DFT results

Ir(CH$_{2}$CHCH$_{2}$)(CO)$_{3}$(ads) → Ir(CH$_{2}$CHCH)(CO)$_{3}$(ads) + H(ads) on Ir(111) at a NH precoverage of 5.6 nm⁻², surface cell area 1.61 nm² / optB88-vdW//rev-vdW-DF2 (remark: the same calculation in rev-vdW-DF2 missed its lab check on clean surfaces' barriers; the layer has a lower arrangement that the search missed; the barrier may be far too high, as the path may not begin at the reactant's lowest pose; the layer rearranges into a higher form than its reference, and a lower one may exist; the search may have missed a lower arrangement of the layer; the clean surface was searched harder than the layer) / energy of the transition state less that on the clean surface, both relative to the gas: 1.10 eV